Simulation summary

Task: estimate the r2SCAN meta-GGA result for an In atom (bonded to 6 O; 3.31 Å from the defect) at an O vacancy (charge +2; the missing O was bonded to 2 In, 1 Ga and 1 Zn; nearest metals In at 2.3 Å, In at 2.3 Å, Zn at 2.5 Å, Ga at 2.9 Å and In at 3.3 Å) in amorphous In-Ga-Zn oxide (In:Ga:Zn = 5:1:3) (remark: not checked against measurements; a learned potential made the glass; the structure isn't a minimum in HSE06; includes a lasting rearrangement of the glass; without the cell's charged background, about 0.2 eV higher per unit of positive charge; with the core hole its sign may differ).
Answer: In 1s BE shift (initial state only) vs. mean In BE of the defect-free film 0.06 eV and initial-state contribution to the In 1s binding energy shift, referenced to the same atom with no defect present 0.21 eV

Q: What does r2SCAN meta-GGA give for an In atom (bonded to 5 O; 2.91 Å from the defect) at an O vacancy (charge 0; the missing O was bonded to 3 In and 1 Zn; nearest metals In at 1.3 Å, In at 2.1 Å, Zn at 2.2 Å, In at 2.9 Å and Ga at 3.0 Å) in amorphous InGaZnO$_{4}$ (remark: not checked against measurements; a learned potential made the glass; with the core hole its sign may differ)?
A: The In 1s BE shift (initial state only) vs. mean In BE of the defect-free film is 0.68 eV and the initial-state contribution to the In 1s binding energy shift, referenced to the same atom with no defect present is 0.41 eV.

Task: estimate the r2SCAN meta-GGA result for an In atom (bonded to 5 O and 1 H; to 5 O without the defect; 1.97 Å from the defect) at interstitial H (charge -1; as H on metal; nearest metals Zn at 1.8 Å, In at 2.0 Å, In at 2.1 Å, Zn at 3.2 Å and In at 3.3 Å) in amorphous InGaZnO_x (In/Ga/Zn molar ratio 10/1/1) (remark: not checked against measurements; a learned potential made the glass; usually not the lowest form at this charge; without the cell's charged background, about 0.2 eV higher per unit of positive charge; with the core hole its sign may differ).
Answer: In 1s BE shift (initial state only) vs. mean In BE of the defect-free film -0.17 eV and initial-state contribution to the In 1s binding energy shift, referenced to the same atom with no defect present 0.01 eV

Q: What does r2SCAN meta-GGA give for an In atom (bonded to 5 O; to 6 O without the defect; 2.12 Å from the defect) at an O vacancy (charge +2; the missing O was bonded to 1 In and 2 Zn; nearest metals In at 2.1 Å, Zn at 2.3 Å, Zn at 3.0 Å, Ga at 3.3 Å and Zn at 3.4 Å) in amorphous InGaZnO_x (In/Ga/Zn molar ratio 1/3/6) (remark: not checked against measurements; a learned potential made the glass; without the cell's charged background, about 0.2 eV higher per unit of positive charge; with the core hole its sign may differ)?
A: The In 1s BE shift (initial state only) vs. mean In BE of the defect-free film is 0.94 eV and the initial-state contribution to the In 1s binding energy shift, referenced to the same atom with no defect present is 0.73 eV.